DFT results

With LDA, we obtain for Zn4SiGeO8 [I-4] (remark: doubtful: it includes the strain energy of another functional's geometry) a mixing enthalpy with respect to I-42d Zn2SiO4 and I-42d Zn2GeO4 of 4.145 meV per atom.